## H/Si(110) surface, H-covered everywhere but the reaction site, reaction Ge2H6(g) → Ge2H5* + H* (dissociative adsorption) at two top atoms that surface each other across a trough (bare Si and bare Si), slab model with a 1.25 nm² lateral cell
transition-state theory on r²SCAN+rVV10 results
remark: this method missed its lab check on barriers; a barrierless path may exist
log10 of the rate constant of crossing the barrier in s⁻¹ (from the adsorbed state, 800 °C): 12.1